DFT results

When tetragonal TiAlN₂(001) [rock salt (100)]/rhombohedral InF₃(011̄2) is calculated with r²SCAN+rVV10 (remark: this method failed a lab check: work of separation), the work of separation W_sep is 2.35 J/m2. When trigonal SnS₂(0001)/triclinic In₄Sn₃O₁₂(011̄) is calculated with r²SCAN+rVV10, the work of separation W_sep is 0.456 J/m2, the shortest interatomic distance across the interface is 3.02 Å and the interface dipole is -0.543 eV.